DFT results

Task: estimate the the RPA on formation and cohesion (on r2SCAN's orbitals) result for CoTe2 (space group Pa-3) (remark: from ferromagnetic hcp Co).
Answer: formation energy in the random phase approximation -0.18 eV/atom
Measurements on CoTe2 (Pnnm) find a formation enthalpy of -19.5 kcal/mol (measured at 603-723 K, corrected to 298 K with estimated heat capacity change, emf cell).